First-principles data

r²SCAN run on YInN2 (Pna21) finished: magnetic moment = 0.00 Bohr magnetons per atom